Simulation summary

According to ωB97M-V without VV10//ωB97X-D3(BJ), gaseous SeMe(OtBu) (name: (tert-butoxo)(methyl)selenium) has a dipole moment μ of 1.58 D. At the HSE06+D3(BJ) level, an O vacancy in the near-interface region of amorphous HfO2 on a single WS2 layer (a-HfO2 side, 6.1 Å from interface 2, site with 3 Hf nearest neighbors) (remark: one site in one model; one charge is only metastable; a nearby site is lower; a lower state of another sort isn't counted; not converged with the cell's size; a lower structure may be missing; this method missed its lab check) shows an ε(+2/+1) − E_VBM (monolayer WS2) of 3.21 eV, a (+2/+1) thermodynamic charge transition level referenced to the conduction-band minimum of monolayer WS2, positive downward of -1.14 eV, a (+2/+1) charge transition level above the VBM of amorphous HfO2 of 4.51 eV, a trap level (+2/+1) below EC of a-HfO2 of 1.04 eV, an ε(+2/0) − E_VBM (monolayer WS2) of 2.92 eV and a (+2/0) thermodynamic charge transition level referenced to the conduction-band minimum of monolayer WS2, positive downward of -0.85 eV. According to DFT-r2SCAN, Si on Hf's site in HfZrO4 (space group Pc) (polar orthorhombic phase, Hf and Zr in alternate (001) planes, charge -1, C1 symmetry, atom: the defect's Si, with 3 O as neighbours) has an Einstein frequency along the stiffest axis (all other atoms fixed) of 546 cm-1, a second-highest vibrational wavenumber from the single-atom partial Hessian (all other atoms frozen) of 499 cm-1 and a lowest vibrational wavenumber from the single-atom partial Hessian (all other atoms frozen) of 423 cm-1. At the HISS level, an extra S atom at the dangling bond of a Si atom bound to three O atoms near the interface of SiO2 on the (0001) and (000-1) faces of 4H-SiC (4.6 Å from interface 1 on the amorphous SiO2 side, Si-face (0001) 4H-SiC/SiO2 interface) (remark: one site in one model; the site was built around H, so may be tight; a lower structure may be missing; not checked against measurements) shows a passivation reaction energy (negative if exothermic) exchanging atoms with orthorhombic S8 (Fermi level at mid-gap of 4H-SiC) of -0.37 eV and a passivation reaction energy (negative if exothermic) from H2S, releasing H2 (Fermi level at mid-gap of 4H-SiC) of 0.12 eV.